Computed values

Within LAK on r²SCAN geometries, an O atom (neighbours Ga at 1.87 Å (which has 4 O), Zn at 1.88 Å (4 O), Zn at 1.92 Å (3 O); 2.94 Å from the defect) at an O vacancy (charge +1; the missing O was bonded to 3 In and 1 Zn; nearest metals In at 1.8 Å, Zn at 1.9 Å, In at 2.5 Å, In at 2.6 Å and Ga at 3.5 Å) in amorphous InGaZnO4 (remark: a learned potential made the glass; this form is never the stable one in HSE06) is found to have a local s spin magnetization inside the PAW sphere of 0.006 electrons and a p spin population ρp inside the atom's PAW sphere of 0.055 electrons.